{"compound": "Bi3Ga2In", "space_group": "I-4m2", "method": "BLYP", "N(E) within ~0.2 eV of E_F [states/eV per atom]": 0.178}
{"compound": "Ni2LaB2C", "space_group": "I4/mmm", "method": "DFT (PBEsol)", "lowest optical-branch frequency at the BZ center (negative for an imaginary mode) [cm⁻¹]": 142.4}
{"compound": "Zn2CuSc", "space_group": "Fm-3m", "method": "vdW-DF3-opt1", "theoretical VBM–CBM gap [eV]": 0.00}
{"compound": "CuLaO3", "space_group": "Ama2", "method": "DFT-LDA", "orientationally averaged effective hole mass (harmonic average) [m0]": 2.727}